Simulation summary

Compound & Symmetry & System & Theory & Remark & Local magnetic moment on the Mn atom in charge state +4, within its PAW sphere [μB] & Local magnetic moment on the Mn atom in charge state +3, within its PAW sphere [μB] & Local magnetic moment on the Mn atom in charge state +2, within its PAW sphere [μB] & Local magnetic moment on the Mn atom in charge state +1, within its PAW sphere [μB] & Local magnetic moment on the Mn atom in charge state 0, within its PAW sphere [μB] & Local magnetic moment on the Mn atom in charge state -1, within its PAW sphere [μB] \\
\hline
cubic Y2O3 & Ia-3 & interstitial Mn & r2SCAN meta-GGA & a lower state may be missing & 2.81 & 3.59 & 4.25 & 3.54 & 2.79 & 2.66 \\